Computed values

formula, case, functional, calculated HOMO-LUMO energy gap ΔE_HL [eV]
alpha-Bi2Se3, "chlorine substitutional on selenium (6-fold site), 16.7% Cl substitution", DFT-LDA, 0.000